Calculated properties

orthorhombic ScTeI (space group Pmmn, No. 59) by r2SCAN+D4 => ρ_calc 4.85 g/cm3, E_compound − E_competing phases 5 meV atom⁻¹
triclinic W(NH3)O3 (space group P1, No. 1) by r2SCAN+rVV10 => ρ_calc 5.30 g/cm3, E_coh 4.98 eV per atom
tetragonal KCd2AlO4 (potassium cadmium aluminum oxide) (space group I-42m, No. 121) by r²SCAN => ρ_calc 5.10 g/cm3, E_compound − E_competing phases 74 meV atom⁻¹, E_coh 4.20 eV per atom
cubic ZrSe2 (zirconium selenide) (space group Fd-3m, No. 227), no spin by r²SCAN => ρ_calc 5.17 g/cm3, E_coh 5.15 eV per atom [experiment: ZrSe2 (P-3m1): density = 5.47 g/cm³, cohesive energy = 5.09 eV per atom (heats of formation)]
LaDyAl4 (space group F-43m) by r²SCAN => ρ_calc 5.34 g/cm3, E_compound − E_competing phases 28 meV atom⁻¹, total DOS at the Fermi energy 0.81 per eV per atom
orthorhombic Ba2TlBi intermetallic (space group Cmcm, No. 63), no spin by r²SCAN => ρ_calc 6.12 g/cm3, E_coh 2.85 eV per atom, total DOS at the Fermi energy 0.86 per eV per atom
rhombohedral MgGaF3 (magnesium gallium fluoride) (space group R3m, No. 160) by r2SCAN+rVV10 => ρ_calc 3.95 g/cm3, E_compound − E_competing phases 194 meV atom⁻¹, E_coh 4.42 eV per atom
rhombohedral Na3VO3S (space group R3c, No. 161) by r2SCAN+rVV10 => ρ_calc 2.66 g/cm3, E_compound − E_competing phases -12 meV atom⁻¹, E_coh 4.61 eV per atom
cubic Ca2TlPb intermetallic (space group Fm-3m, No. 225) by PBE => ρ_calc 6.72 g/cm3, E_compound − E_competing phases -8 meV atom⁻¹, E_coh 2.69 eV per atom, total DOS at the Fermi energy 0.61 per eV per atom
orthorhombic FrB3O5 (space group P212121, No. 19) by r²SCAN => ρ_calc 4.42 g/cm3, E_compound − E_competing phases -44 meV atom⁻¹
ReRuOs2 (space group Pmm2) by r²SCAN => ρ_calc 19.76 g/cm3, E_compound − E_competing phases 15 meV atom⁻¹, E_coh 7.51 eV per atom, total DOS at the Fermi energy 0.63 per eV per atom
monoclinic MgHf2S4 (magnesium hafnium sulfide) (space group P2/m, No. 10) by r²SCAN => ρ_calc 6.17 g/cm3, E_compound − E_competing phases 72 meV atom⁻¹, E_coh 5.42 eV per atom, total DOS at the Fermi energy 0.33 per eV per atom
rock-salt ZrS (space group Fm-3m) by r2SCAN+rVV10 => ρ_calc 5.79 g/cm3, E_compound − E_competing phases 299 meV atom⁻¹, E_coh 6.14 eV per atom, total DOS at the Fermi energy 0.65 per eV per atom
rhombohedral La4Th intermetallic (space group R-3m, No. 166) by r2SCAN+rVV10 => ρ_calc 7.57 g/cm3, E_compound − E_competing phases 18 meV atom⁻¹, E_coh 4.64 eV per atom, total DOS at the Fermi energy 1.62 per eV per atom
Sb(OH)F2 (space group Cc) by r²SCAN => ρ_calc 4.17 g/cm3, E_compound − E_competing phases 40 meV atom⁻¹, E_coh 3.74 eV per atom
trigonal Y2CF (space group P-3m1, No. 164) by r²SCAN => ρ_calc 4.80 g/cm3, E_compound − E_competing phases 15 meV atom⁻¹, E_coh 6.01 eV per atom, total DOS at the Fermi energy 0.13 per eV per atom
rhombohedral AlBC2 (space group R-3m, No. 166) by r²SCAN => ρ_calc 2.91 g/cm3, E_compound − E_competing phases 878 meV atom⁻¹, E_coh 5.53 eV per atom, total DOS at the Fermi energy 0.26 per eV per atom
cubic AcIn intermetallic (space group Pm-3m, No. 221) by r²SCAN => ρ_calc 8.18 g/cm3, E_coh 3.52 eV per atom, total DOS at the Fermi energy 0.59 per eV per atom
BaAl2TeI6 (space group P1) by r2SCAN+rVV10 => ρ_calc 4.28 g/cm3, E_compound − E_competing phases 27 meV atom⁻¹, E_coh 3.20 eV per atom
Ruddlesden-Popper Ba2PbO4 (space group I4/mmm, No. 139) by r2SCAN+rVV10 => ρ_calc 7.37 g/cm3, E_compound − E_competing phases -21 meV atom⁻¹, E_coh 4.97 eV per atom [experiment: density = 7.34 g/cm³ (tetragonal)]
YbZrO3 (space group R3c) by r²SCAN => ρ_calc 7.79 g/cm3, E_compound − E_competing phases 18 meV atom⁻¹, E_coh 6.80 eV per atom
orthorhombic CaLaTc4Si4 (calcium lanthanum technetium silicide) (space group Cmmm, No. 65) by r²SCAN => ρ_calc 6.34 g/cm3, E_compound − E_competing phases 25 meV atom⁻¹, E_coh 5.53 eV per atom, total DOS at the Fermi energy 0.71 per eV per atom
KSeS (space group I-42d) by r2SCAN+rVV10 => ρ_calc 2.84 g/cm3, E_compound − E_competing phases 16 meV atom⁻¹, E_coh 3.03 eV per atom
tetragonal SrHg2Tl intermetallic (space group P4/mmm, No. 123) by r²SCAN => ρ_calc 10.06 g/cm3, E_compound − E_competing phases 51 meV atom⁻¹, E_coh 1.57 eV per atom, total DOS at the Fermi energy 0.55 per eV per atom